Calculated properties

scalar-relativistic r²SCAN gives an isolated Sc⁰–Mo⁰ atom pair (minimum-energy electronic state among those found) an energy of the next electron configuration found above the lowest (0.4 Å apart) of 0.17 eV, an energy of the next electron configuration found above the lowest (1 Å apart) of 0.20 eV, an energy of the next electron configuration found above the lowest (1.1 Å apart) of 0.04 eV, an energy of the next electron configuration found above the lowest (1.2 Å apart) of 0.77 eV, an energy of the next electron configuration found above the lowest (1.5 Å apart) of 0.59 eV and an energy of the next electron configuration found above the lowest (1.6 Å apart) of 0.09 eV.
scalar-relativistic r²SCAN gives an isolated Cu⁰–Sb⁰ atom pair (spin-polarized (unrestricted), lowest state found) an expectation value of S² (0.3 Å apart) of 2.02, an expectation value of S² (0.35 Å apart) of 1.00, an expectation value of S² (0.4 Å apart) of 2.00, an expectation value of S² (0.45 Å apart) of 0.00, an expectation value of S² (0.5 Å apart) of 0.00 and an expectation value of S² (0.6 Å apart) of 0.00.
scalar-relativistic r²SCAN predicts that an isolated Ti⁰–Re⁰ atom pair (lowest state found, positive when the dipole vector (− to +) points toward Re) has a dipole moment (1.3 Å apart) of -3.88 D, a dipole moment (1.4 Å apart) of -3.87 D, a dipole moment (1.5 Å apart) of -3.78 D, a dipole moment (1.6 Å apart) of -3.70 D, a dipole moment (1.8 Å apart) of -3.19 D and a dipole moment (2 Å apart) of -3.15 D.
r2SCAN predicts that an O atom (bonded to 1 In, 1 Ga and 1 Zn at 1.80 to 2.05 Å) in a-InGaZnO4 at a low density of 5.24 g/cm³ (defect-free, melt-quenched sample 4) (remark: such values missed their lab check; a learned potential made the glass) has a quadrupole coupling C_Q of ¹⁷O of -5.37 MHz and a field-gradient asymmetry η of 0.69.
r2SCAN gives the N_O defect in a-In-Ga-Zn-O with a cation ratio of In:Ga:Zn = 2:1:3 (on the O site with neighbors In (2.05 Å), Zn (2.16 Å), In (2.28 Å) and In (2.29 Å) in the pristine host) (remark: a learned potential made the glass; not checked against measurements, and a related check on crystals missed; the RPA puts such levels lower in energy; one site in one model) a transition level below conduction band (+1/-1) of 0.31 eV.
rev-vdW-DF2//r²SCAN+rVV10 predicts that the reaction SiH2Cl2(g) → SiHCl2* + H* (dissociative adsorption) at facing atoms of two dimer rows (bare Si and bare Si) on bare silicon (001) wafer surface, 2×1 reconstructed (in-plane supercell area 2.36 nm²) (remark: not checked against measurements) has an adsorption energy before reaction (negative if bound) of -0.36 eV.
DD-PBE0 on HSE06 geometries gives As on Si's site next to interstitial O in alpha-quartz SiO2 (P3221) (charge 0, spin 1/2, about C1 symmetry, nucleus: Si with 4 O at 1.61 to 1.62 Å, 2.98 Å from the atom with the most spin) (remark: the isotropic part lacks core polarization) an isotropic ²⁹Si hyperfine coupling a of 6.23 MHz and an axial ²⁹Si hyperfine coupling b (A∥ = a + 2b) of -0.46 MHz.
rev-vdW-DF2 predicts that AlH2(CH3) adsorbate on Al3Ti(110), Al-terminated (remark: this method missed its lab check on binding energies) has a harmonic free energy of adsorption at 10 Pa (200 °C) of -0.62 eV, a harmonic free energy of adsorption at 10 Pa (300 °C) of -0.36 eV and a harmonic free energy of adsorption at 10 Pa (400 °C) of -0.09 eV.